* α-cristobalite SiO2(101) slab bearing 4.9 single silanols (≡Si-OH) per square nanometer of surface, band of the symmetric C-H stretch of CH2 bonded to two C (mixed with the symmetric C-H stretch of CH3 bonded to C; one mode per cell) at the reacting site after the step O-H* + Si(nPr)Cl3 → O-Si(nPr)Cl2* + HCl, supercell cross-section 1.6 nm²: r2SCAN+rVV10 (remark: not checked against measurements; the product may have lower forms) IR intensity per cell from the dynamic dipole normal to the surface 8.7 km/mol
* NH3 adsorbed on fluorinated hexagonal La2O3(0001), with 15.0 F per nm², 0.83 intact molecules per nm²: r2SCAN+rVV10 (remark: one of several forms of this termination; the surface is metastable, as it has a lower form) shortest bond length between an N atom of the adsorbate and an La atom of the surface 2.67 Å, maximum change in N–H bond length upon adsorption 0.001 Å
* amorphous MoO3 with 4.1 OH/nm² (model of the native oxide on Mo), reaction O-H* + Ru(chd)(CO)3 → O-Ru(CO)3(chd·H)* (Ru(chd)(CO)3 = tricarbonyl(1,3-cyclohexadiene)ruthenium), simulation cell cross-section 1.46 nm²: rev-vdW-DF2//r2SCAN+rVV10 (remark: not checked against measurements; one patch of a glass that a learned potential made) energy of the adsorbed products relative to the separated reactants -0.87 eV
* non-crystalline In-Ga oxide of metal composition In:Ga = 1:5, O atom (bonded to 3 Ga; 3.96 Å from the defect) at interstitial H (charge -1; as a hydroxyl; nearest metals Ga at 2.5 Å, Ga at 2.5 Å, Ga at 2.7 Å, Ga at 3.0 Å and Ga at 3.1 Å): LAK on r2SCAN geometries (remark: such values missed their lab check; a learned potential made the glass; metals trap two of the electrons, and in HSE06 such forms are almost never as stable as charge +1; includes a lasting rearrangement of the glass) ¹⁷O quadrupole coupling C_Q (eQV_zz/h) 6.20 MHz
* an adlayer of Me-amd on Al-terminated θ-CuAl2(001), 1.46 nm² cell, Me-amd: N,N'-dimethylacetamidinate: RPBE//rev-vdW-DF2 (remark: not checked against measurements) mean formation energy per adsorbate at 0.7 per nm², referenced to CH4(g), NH3(g) and H2(g) 4.07 eV, mean formation energy per adsorbate at 1.4 per nm², referenced to CH4(g), NH3(g) and H2(g) 4.35 eV, mean formation energy per adsorbate at 2.1 per nm², referenced to CH4(g), NH3(g) and H2(g) 4.28 eV, mean formation energy per adsorbate at 2.7 per nm², referenced to CH4(g), NH3(g) and H2(g) 4.41 eV, mean formation energy per adsorbate at 3.4 per nm², referenced to CH4(g), NH3(g) and H2(g) 4.97 eV
* distorted cubic TaN(100) without adsorbates, Si atom (in C3H9Si; bonded to 3 C, and to N of the surface) of reacted SiMe3(NMe2) (split into C3H9Si (on N) and C2H6N (on Ta)), areal coverage of 0.65 per square nanometer: r2SCAN on r2SCAN+rVV10 geometries (remark: the thin slab distorts; the surface is metastable, as it has a lower form; other products may be lower) Bader atomic charge q(Si) in the electronic ground state 2.83 e, Bader charge on core-ionised Si, counting the hole's positive charge 2.06 e, number of electrons gained by the adsorbate on core-hole formation from Bader analysis, which overestimates the charge transfer 0.64
* 4H-silicon carbide, complex of a N dopant on a C site and a B dopant on a C site, 4H polytype, charge +1, spin 1/2, on the hexagonal site of C and the quasi-cubic site of C, about C1 symmetry, nucleus: N with 4 Si at 1.89 to 1.91 Å, part of the defect, 3.09 Å from the atom with the most spin: r2SCAN on HSE06 geometries (remark: in a test radical the isotropic part was over 25% off the all-electron value) isotropic hyperfine parameter A_iso of ¹⁴N 0.03 MHz, nitrogen-14 anisotropic hyperfine parameter (A∥ − a)/2 0.34 MHz
* missing oxygen atom in amorphous In-Ga-Zn oxide with In, Ga and Zn in the atomic ratio 2:1:2, S5 (161-atom structural model): DD-PBE0 + transition-state theory with r2SCAN prefactors (remark: a learned potential made the glass; not checked against measurements; corrected for the glass's own relaxation) lg(D / cm² s⁻¹) at 100 °C for q = +2 -21.9, lg(D / cm² s⁻¹) at 200 °C for q = +2 -17.8, lg(D / cm² s⁻¹) at 300 °C for q = +2 -15.3, lg(D / cm² s⁻¹) at 400 °C for q = +2 -13.5
* Mo(NH)Cl3 adsorbed on Mo/N-terminated β-Mo2N(001): RPBE//rev-vdW-DF2 (remark: the same calculation in rev-vdW-DF2 missed its lab check; the program warned about an electronic state) formation energy relative to Mo(s), HCl(g), NH3(g) and H2(g) -3.62 eV
* gas-phase dissociative ionization e⁻ + SnH(OMe)2 → Sn(OMe)2 + H⁺ + 2 e⁻: CCSD(T)//ωB97X-D3(BJ) (remark: not checked against measurements) thermochemical threshold at 0 K 14.46 eV
* product complex of the gas-phase reaction Hf(CH3)2Cp2 + Si(O)(OSiH3)3 → Hf(CH2)(CH3)Cp2 + Si(OH)(OSiH3)3, doublet; second reactant: a molecular model of a non-bridging oxygen, which is an Si-O radical; surface modeled: silica: ωB97X-D3(BJ) scissile C–H bond distance 2.02 Å, bond order (Mayer) of the C–H bond broken on going from reactants to products 0.19, r(O–H) for the bond made in the reaction 0.98 Å, Mayer bond order (MBO) of the O–H bond created during the reaction 0.84
* non-crystalline In-Zn oxide of metal composition In:Zn = 1:1, O atom (bonded to 2 In and 1 Zn; 3.63 Å from the defect) at an O vacancy holding one H (charge -1; as H on metal; the missing O was bonded to 2 In and 1 Zn; nearest metals In at 1.9 Å, Zn at 2.1 Å, In at 2.2 Å, In at 3.2 Å and Zn at 3.6 Å): HSE06 on r2SCAN geometries (remark: such values missed their lab check; a learned potential made the glass; the structure isn't a minimum in HSE06; it may ionize in a larger cell; metals trap two of the electrons, and in HSE06 such forms are almost never as stable as charge +1) ¹⁷O quadrupole coupling C_Q (eQV_zz/h) -4.01 MHz
* IGZO in P2/m, complex of interstitial O and a Mg dopant on a Zn site, ordered rows of gallium and zinc, defect charge -2: r²SCAN Bader charge on a single O atom at 1.1 Å from the defect centre -1.33 e, mean Bader charge on 2 O atoms at 2.0 Å from the defect centre -1.35 e, Bader charge on a single O atom at 2.1 Å from the defect centre -1.36 e, Bader charge on a single Ga atom at 2.3 Å from the defect centre 1.91 e, Bader charge on a single Zn atom at 2.3 Å from the defect centre 1.32 e, Bader charge on a single Zn atom at 2.5 Å from the defect centre 1.34 e
* Si(100)-(2×1), with one H on each dimer atom, B2H6 adsorbed, 1.18 nm² cell: transition-state theory on optB88-vdW//r2SCAN+rVV10 (remark: not checked against measurements) log10(k_des/s⁻¹) for molecular desorption at 150 °C 12.4, log10(k_des/s⁻¹) for molecular desorption at 250 °C 12.8, log10(k_des/s⁻¹) for molecular desorption at 350 °C 13.1
* Si dangling bond bonded to two O atoms and one Si atom near the interface between SiO2 and Si(110), 1.4 Å into the amorphous SiO2 from interface 1, total charge 0, reaction: Si• + HF → Si-F + H: LC-ωPBE + transition-state theory with a kT/h prefactor (remark: one path at one site in one model; the released atom ends up bonded, not free; more than one step, with one saddle converged; not checked against measurements) log10 of the ZPE-corrected forward rate constant in s⁻¹ at 125 °C 7.1, log10 of the ZPE-corrected forward rate constant in s⁻¹ at 400 °C 9.7, log10 of the ZPE-corrected reverse rate constant in s⁻¹ at 125 °C -7.6, log10 of the ZPE-corrected reverse rate constant in s⁻¹ at 400 °C 1.0
* non-crystalline In-Ga oxide of metal composition In:Ga = 3:1, O atom (bonded to 4 In; 3.26 Å from the defect) (the lower in shift of 2 such) at interstitial H (charge -1; as H on metal; nearest metals In at 1.8 Å, In at 1.9 Å, Ga at 2.8 Å, Ga at 3.0 Å and Ga at 3.7 Å): r²SCAN (remark: not checked against measurements; a learned potential made the glass; usually not the lowest form at this charge; without the cell's charged background, about 0.2 eV higher per unit of positive charge; with the core hole its sign may differ) initial-state ΔBE(O 1s) vs. the O mean in the defect-free film -0.37 eV, ΔE_B(O 1s, initial state) with respect to the same site in the defect-free cell 0.00 eV